DFT results

Formula, Symmetry, System, Method, Remark, Result
ZnPtAl5, P4/mmm, -, PBEsol, -, electronic density of states near the Fermi level (within about 0.2 eV) 0.390 states/eV per atom
monoclinic V2MoTe6, "C2/m, #12", uniaxially strained by -1.5% along [010], rVV10, doubtful, electronic density of states near the Fermi level (within about 0.2 eV) 0.476 states/eV per atom
hexagonal BaZnGe, "P6_3/mmc, #194", constrained to the CaZnGe lattice, HISS, -, electronic density of states near the Fermi level (within about 0.2 eV) 0.043 states/eV per atom
hexagonal TiPdSi, "P6_3mc, #186", -, r2SCAN, -, "electronic density of states near the Fermi level (within about 0.2 eV) 0.353 states/eV per atom; Drude ħω_p (rms average over x, y and z) 1.930 eV; Drude ħω_p (ab-plane component) 2.092 eV; bare c-axis plasma frequency ω_p,c 1.554 eV; orientation-averaged ρλ product 36.52 10⁻¹⁶ Ω m²; ρλ figure of merit for basal-plane transport 35.67 10⁻¹⁶ Ω m²"
trigonal ordered Mo0.5W1.5Ta, "P-3m1, #164", -, rev-vdW-DF2, -, electronic density of states near the Fermi level (within about 0.2 eV) 0.448 states/eV per atom
Mg2Rh4AlSi, P4/mmm, -, r²SCAN+rVV10, -, electronic density of states near the Fermi level (within about 0.2 eV) 0.170 states/eV per atom
tetragonal YAuNiGe2, "I-4m2, #119", constrained to the YCuNiGe2 lattice, PBEsol, -, "electronic density of states near the Fermi level (within about 0.2 eV) 0.372 states/eV per atom; Drude ħω_p (rms average over x, y and z) 5.221 eV; Drude ħω_p (ab-plane component) 4.626 eV; bare c-axis plasma frequency ω_p,c 6.244 eV; orientation-averaged ρλ product 12.46 10⁻¹⁶ Ω m²; ρλ figure of merit for basal-plane transport 15.30 10⁻¹⁶ Ω m²"
purple plague (AuAl2), "Fm-3m, #225", "+2.4% equibiaxial strain in (001), other strain components zero", r²SCAN-L, -, electronic density of states near the Fermi level (within about 0.2 eV) 0.317 states/eV per atom; average electron speed at the Fermi level 10.63 10⁵ m/s; strain energy per atom 13.75 meV/atom; mean in-plane normal stress in the tension-positive convention 4.946 GPa
rhombohedral Sr2CuGe, "R3m, #160", -, HSE06, -, electronic density of states near the Fermi level (within about 0.2 eV) 0.566 states/eV per atom; average electron speed at the Fermi level 3.888 10⁵ m/s
hexagonal PbHgSeTe, "P-6m2, #187", constrained to the SnHgSeTe lattice, optB88-vdW, -, electronic density of states near the Fermi level (within about 0.2 eV) 0.161 states/eV per atom
orthorhombic InAl2PAs2, "Immm, #71", constrained to the GaAl2PAs2 lattice, vdW-DF3-opt2, -, electronic density of states near the Fermi level (within about 0.2 eV) 0.363 states/eV per atom
monoclinic NbWTe4, "Cm, #8", -, BEEF-vdW, -, electronic density of states near the Fermi level (within about 0.2 eV) 0.457 states/eV per atom
Ta2NbSi, Ama2, +1% biaxial strain in the (010) plane, PBEsol, -, electronic density of states near the Fermi level (within about 0.2 eV) 1.082 states/eV per atom; strain energy per atom 2.914 meV/atom; mean in-plane normal stress in the tension-positive convention 2.925 GPa
tetragonal Hf4PbGe, "I422, #97", -, HSE06, -, electronic density of states near the Fermi level (within about 0.2 eV) 0.310 states/eV per atom
YRhInGa4, P4/mmm, -, HSE06, "doubtful: differences from other cells or methods may come from unequal k-meshes, smearings or other settings", electronic density of states near the Fermi level (within about 0.2 eV) 0.257 states/eV per atom
A15 niobium-germanium, -, "+1.5% strain along [110], no Poisson relaxation", r²SCAN+SOC, -, electronic density of states near the Fermi level (within about 0.2 eV) 1.309 states/eV per atom; strain energy per atom 2.082 meV/atom; tension-positive uniaxial stress 3.420 GPa